H/Cu(111) at a coverage of 1.5 atoms/nm², recoil ejection of CuH from the surface, single trajectory, E_recoil = 4.856 eV, whole-group kick of CuH (shared ligands counted) outward along the surface normal, 9 Cu-Cu + 2 H-Cu anchoring bonds, Cu depth 0.96 Å below the highest atom, 0.66 nm² cell at 0 K / r2SCAN molecular dynamics / attractive force drawing CuH back to the surface after 145.28 fs 0.50 eV/Å / attractive force drawing CuH back to the surface after 192.39 fs 0.26 eV/Å